{"compound": "Si3C2Ge (100) surface", "space_group": "Imm2", "system": "6.2 Å slab", "method": "DFT (PBE)", "electron affinity χ [eV]": 4.83}
{"compound": "diamond-cubic Ge (111) surface", "space_group": "Fd-3m", "system": "H-capped slab of thickness 19.7 Å", "method": "PBE+rVV10L", "electron affinity χ [eV]": 4.13}
{"compound": "3R-MoS2", "space_group": "R3m", "system": "sheet, 3 layers", "measured": "MoS2 (P63/mmc): electron affinity = 4 eV", "method": "optB86b-vdW", "remark": "doubtful", "electron affinity χ [eV]": 4.51}
{"compound": "Ge2SSe", "space_group": "P2_1/m", "system": "isolated sheet, 3 ML", "method": "rev-vdW-DF2", "electron affinity χ [eV]": 3.79}
{"compound": "HfSSe", "space_group": "P2/m", "system": "isolated sheet, 3 ML", "method": "r2SCAN+D3(BJ)", "electron affinity χ [eV]": 5.18}
{"compound": "B2O3", "space_group": "R-3c", "system": "isolated sheet, 1 layer thick", "method": "rev-vdW-DF2", "electron affinity χ [eV]": 1.96}
{"compound": "MgHg2Te3", "space_group": "I-4m2", "system": "(100) surface, 9.2 Å film", "method": "PBE+D3(BJ)", "electron affinity χ [eV]": 4.17}
{"compound": "r-BN", "space_group": "R3m", "system": "sheet, 2 layers", "measured": "BN (cubic, F-43m): electron affinity = -0.3 eV", "method": "DFT-LDA", "remark": "doubtful", "electron affinity χ [eV]": 1.66}
{"compound": "Sb4SeTe5", "space_group": "P2/m", "system": "isolated sheet, 1 layer thick", "method": "DFT-LDA", "electron affinity χ [eV]": 4.31}
{"compound": "Al3Ga3As4Sb2 (010) surface", "space_group": "Cm", "system": "18.8 Å slab", "method": "RPBE", "electron affinity χ [eV]": 3.95}
{"compound": "wurtzite CdS (11-20) surface", "space_group": "P6_3mc", "system": "10.3 Å slab", "measured": "CdS (P63mc): electron affinity = 4.5 eV", "method": "DFT (PBEsol)", "electron affinity χ [eV]": 4.33}
{"compound": "ilmenite NaSbO3", "space_group": "R-3", "system": "(10-11) surface, 13.5 Å film", "method": "DFT (r2SCAN)", "electron affinity χ [eV]": 4.38}